| compound | case | theory | remark | result |
|---|---|---|---|---|
| the gas-phase abstraction Zn(CH3)2 + OH → Zn(CH2)(CH3) + H2O | - | transition-state theory with Eckart tunneling on ωB97M-V//ωB97X-D3(BJ) | overstated, as the saddle lies below the reactants | decadic logarithm of the reaction rate constant in cm³ per molecule per second at 100 °C in the high-pressure limit -10.3; decadic logarithm of the reaction rate constant in cm³ per molecule per second at 200 °C in the high-pressure limit -10.6; decadic logarithm of the reaction rate constant in cm³ per molecule per second at 300 °C in the high-pressure limit -10.7; decadic logarithm of the reaction rate constant in cm³ per molecule per second at 400 °C in the high-pressure limit -10.8 |
| gas-phase reaction Ru(tmm)(CO)2 + C6H5OH → RuH(OC6H5)(tmm)(CO)2 | second reactant: a molecular model of a phenolic hydroxyl; surface modeled: an oxidised carbon mask, or a resist; tmm: trimethylenemethane | transition-state theory with Eckart tunneling on ωB97M-V//ωB97X-D3(BJ) (ωB97X-V for some structures) | not checked against measurements; in ωB97M-V at 300 °C it's limited by the product's own Gibbs energy, so only an upper bound; a species has a lower, rearranged form; a lower saddle may exist; needs a change of spin, so may be far slower; a species is a high-lying triplet, not what would really form | common logarithm of the limiting high-pressure second-order rate constant in cm³/(molecule·s) at 100 °C via the singlet pathway -36.1; common logarithm of the limiting high-pressure second-order rate constant in cm³/(molecule·s) at 200 °C via the singlet pathway -31.3; common logarithm of the limiting high-pressure second-order rate constant in cm³/(molecule·s) at 300 °C via the singlet pathway -28.2; common logarithm of the limiting high-pressure second-order rate constant in cm³/(molecule·s) at 400 °C via the singlet pathway -25.9 |
| gas-phase reaction HfCl4 + H2O2 → Hf(OOH)Cl3 + HCl | - | transition-state theory with Eckart tunneling on PW6B95-D3(BJ)//ωB97X-D3(BJ) | the same calculation in ωB97M-V missed its lab check on rates | decadic logarithm of the reaction rate constant in cm³ per molecule per second at 100 °C in the high-pressure limit -14.7; decadic logarithm of the reaction rate constant in cm³ per molecule per second at 200 °C in the high-pressure limit -14.5; decadic logarithm of the reaction rate constant in cm³ per molecule per second at 300 °C in the high-pressure limit -14.4; decadic logarithm of the reaction rate constant in cm³ per molecule per second at 400 °C in the high-pressure limit -14.3 |
| gas-phase reaction MoOF4 + C6H5OH → Mo(OC6H5)(OH)F4 | second reactant: a molecular model of a phenolic hydroxyl; surface modeled: an oxidised carbon mask, or a resist | transition-state theory with Eckart tunneling on r2SCAN-D4//ωB97X-D3(BJ) (ωB97X-V for some structures) | not checked against measurements | decadic logarithm of the reaction rate constant in cm³ per molecule per second at 100 °C in the high-pressure limit -24.1; decadic logarithm of the reaction rate constant in cm³ per molecule per second at 200 °C in the high-pressure limit -22.3; decadic logarithm of the reaction rate constant in cm³ per molecule per second at 300 °C in the high-pressure limit -21.1; decadic logarithm of the reaction rate constant in cm³ per molecule per second at 400 °C in the high-pressure limit -20.2 |
| gas-phase reaction MoOF4 + Si(NH2)(OSiH3)3 → Mo(NHSi(OSiH3)3)(OH)F4 | second reactant: a molecular model of an amino group on oxide; surface modeled: silicon oxynitride | transition-state theory with Eckart tunneling on PBE0-D3(BJ)//ωB97X-D3(BJ) | not checked against measurements | decadic logarithm of the reaction rate constant in cm³ per molecule per second at 100 °C in the high-pressure limit -34.4; decadic logarithm of the reaction rate constant in cm³ per molecule per second at 200 °C in the high-pressure limit -30.8; decadic logarithm of the reaction rate constant in cm³ per molecule per second at 300 °C in the high-pressure limit -28.4; decadic logarithm of the reaction rate constant in cm³ per molecule per second at 400 °C in the high-pressure limit -26.7 |
| abstraction MoOCl3(g) + H(g) → MoOCl2(g) + HCl(g) | - | transition-state theory with Eckart tunneling on ωB97M-V//ωB97X-D3(BJ) | not checked against measurements | decadic logarithm of the reaction rate constant in cm³ per molecule per second at 100 °C in the high-pressure limit -14.1; decadic logarithm of the reaction rate constant in cm³ per molecule per second at 200 °C in the high-pressure limit -13.4; decadic logarithm of the reaction rate constant in cm³ per molecule per second at 300 °C in the high-pressure limit -12.9; decadic logarithm of the reaction rate constant in cm³ per molecule per second at 400 °C in the high-pressure limit -12.5 |
| gas-phase silylation reaction Hf(N(CH3)2)4 + SiH4 → Hf(N(CH3)2)3(SiH3) + HN(CH3)2 | - | transition-state theory with Eckart tunneling on PW6B95-D3(BJ)//ωB97X-D3(BJ) | not checked against measurements | decadic logarithm of the reaction rate constant in cm³ per molecule per second at 100 °C in the high-pressure limit -27.5; decadic logarithm of the reaction rate constant in cm³ per molecule per second at 200 °C in the high-pressure limit -24.4; decadic logarithm of the reaction rate constant in cm³ per molecule per second at 300 °C in the high-pressure limit -22.4; decadic logarithm of the reaction rate constant in cm³ per molecule per second at 400 °C in the high-pressure limit -20.9 |
| gas-phase protolysis MoOCl4 + (CH3)2NNH2 → MoO(CH3N(CH3)NH)Cl3 + HCl | - | transition-state theory with Eckart tunneling on PW6B95-D3(BJ)//ωB97X-D3(BJ) | the same calculation in ωB97M-V missed its lab check on rates; overstated, as the saddle lies below the reactants | decadic logarithm of the reaction rate constant in cm³ per molecule per second at 100 °C in the high-pressure limit -10.3; decadic logarithm of the reaction rate constant in cm³ per molecule per second at 200 °C in the high-pressure limit -11.4; decadic logarithm of the reaction rate constant in cm³ per molecule per second at 300 °C in the high-pressure limit -12.1; decadic logarithm of the reaction rate constant in cm³ per molecule per second at 400 °C in the high-pressure limit -12.6 |
| the gas-phase oxidative addition Ru(C2H5)Cp(CO) + CH4 → RuH(C2H5)(CH3)Cp(CO) | - | transition-state theory with Eckart tunneling on PBE0-D3(BJ)//ωB97X-D3(BJ) | the same calculation in ωB97M-V missed its lab check on rates; a lower saddle may exist; may be far slower at low pressure | decadic logarithm of the reaction rate constant in cm³ per molecule per second at 100 °C in the high-pressure limit -23.3; decadic logarithm of the reaction rate constant in cm³ per molecule per second at 200 °C in the high-pressure limit -21.2; decadic logarithm of the reaction rate constant in cm³ per molecule per second at 300 °C in the high-pressure limit -19.7; decadic logarithm of the reaction rate constant in cm³ per molecule per second at 400 °C in the high-pressure limit -18.7 |
| gas-phase reaction of WF6 with (CH3)2NNH2 to form W(CH3N(CH3)NH)F5 by proton transfer and HF elimination | - | transition-state theory with Eckart tunneling on r2SCAN-D4//ωB97X-D3(BJ) | the same calculation in ωB97M-V missed its lab check on rates | decadic logarithm of the reaction rate constant in cm³ per molecule per second at 100 °C in the high-pressure limit -23.3; decadic logarithm of the reaction rate constant in cm³ per molecule per second at 200 °C in the high-pressure limit -21.7; decadic logarithm of the reaction rate constant in cm³ per molecule per second at 300 °C in the high-pressure limit -20.6; decadic logarithm of the reaction rate constant in cm³ per molecule per second at 400 °C in the high-pressure limit -19.7 |
| gas-phase reaction WF6 + HCl → WClF5 + HF | - | transition-state theory with Eckart tunneling on CCSD(T)//ωB97X-D3(BJ) | the same calculation in ωB97M-V missed its lab check on rates; part of the path wasn't followed, so the barrier may be higher; its basis overbinds saddles with such heavy atoms, so the barrier is probably too low | decadic logarithm of the reaction rate constant in cm³ per molecule per second at 100 °C in the high-pressure limit -28.2; decadic logarithm of the reaction rate constant in cm³ per molecule per second at 200 °C in the high-pressure limit -24.9; decadic logarithm of the reaction rate constant in cm³ per molecule per second at 300 °C in the high-pressure limit -22.7; decadic logarithm of the reaction rate constant in cm³ per molecule per second at 400 °C in the high-pressure limit -21.2 |
| bimolecular gas-phase exchange Ta(CH3)3Cl2 + AlH3 → TaH(CH3)2Cl2 + AlH2(CH3) | - | transition-state theory with Eckart tunneling on r2SCAN-D4//ωB97X-D3(BJ) | not checked against measurements; one step's saddle wasn't found in DFT; overstated, as the saddle lies below the reactants | decadic logarithm of the reaction rate constant in cm³ per molecule per second at 100 °C in the high-pressure limit -9.4; decadic logarithm of the reaction rate constant in cm³ per molecule per second at 200 °C in the high-pressure limit -9.4; decadic logarithm of the reaction rate constant in cm³ per molecule per second at 300 °C in the high-pressure limit -9.7; decadic logarithm of the reaction rate constant in cm³ per molecule per second at 400 °C in the high-pressure limit -10.0 |
| the gas-phase reaction MoOF4 + cyclo[NHSiH2NHSiH2] → Mo(cyclo[NSiH2NHSiH2])(OH)F4 | second reactant: a molecular model of a silazane ring of two Si; surface modeled: silicon nitride | transition-state theory with Eckart tunneling on PW6B95-D3(BJ)//ωB97X-D3(BJ) | not checked against measurements; a structure keeps a stray imaginary mode | decadic logarithm of the reaction rate constant in cm³ per molecule per second at 100 °C in the high-pressure limit -33.5; decadic logarithm of the reaction rate constant in cm³ per molecule per second at 200 °C in the high-pressure limit -29.7; decadic logarithm of the reaction rate constant in cm³ per molecule per second at 300 °C in the high-pressure limit -27.1; decadic logarithm of the reaction rate constant in cm³ per molecule per second at 400 °C in the high-pressure limit -25.3 |
| gas-phase protolysis Rh(cod)Cp + HCl → Rh(cod)Cl + CpH | cod: 1,5-cyclooctadiene | transition-state theory with Eckart tunneling on ωB97M-V//ωB97X-D3(BJ) | this method missed its lab check on rates | decadic logarithm of the reaction rate constant in cm³ per molecule per second at 100 °C in the high-pressure limit -25.9; decadic logarithm of the reaction rate constant in cm³ per molecule per second at 200 °C in the high-pressure limit -23.3; decadic logarithm of the reaction rate constant in cm³ per molecule per second at 300 °C in the high-pressure limit -21.6; decadic logarithm of the reaction rate constant in cm³ per molecule per second at 400 °C in the high-pressure limit -20.4 |
| gas-phase reaction SiCl(CH3)3 + Si(OH)3(Si(OH)3) → Si(CH3)3(Si(OH)3) + SiCl(OH)3 | second reactant: a molecular model of an oxygen vacancy, which is an Si-Si bond; surface modeled: silica | transition-state theory with Eckart tunneling on PBE0-D3(BJ)//ωB97X-D3(BJ) | not checked against measurements; another of the model's groups binds in the highest saddle, which may lie too low | decadic logarithm of the reaction rate constant in cm³ per molecule per second at 100 °C in the high-pressure limit -45.2; decadic logarithm of the reaction rate constant in cm³ per molecule per second at 200 °C in the high-pressure limit -39.3; decadic logarithm of the reaction rate constant in cm³ per molecule per second at 300 °C in the high-pressure limit -35.4; decadic logarithm of the reaction rate constant in cm³ per molecule per second at 400 °C in the high-pressure limit -32.6 |
| the gas-phase insertion WOF4 + SiCl2 → WO(SiCl2F)F3 | - | transition-state theory with Eckart tunneling on r2SCAN-D4//ωB97X-D3(BJ) | the same calculation in ωB97M-V missed its lab check on rates; overstated, as the saddle lies below the reactants; may be far slower at low pressure | decadic logarithm of the reaction rate constant in cm³ per molecule per second at 100 °C in the high-pressure limit -11.6; decadic logarithm of the reaction rate constant in cm³ per molecule per second at 200 °C in the high-pressure limit -12.3; decadic logarithm of the reaction rate constant in cm³ per molecule per second at 300 °C in the high-pressure limit -12.7; decadic logarithm of the reaction rate constant in cm³ per molecule per second at 400 °C in the high-pressure limit -13.0 |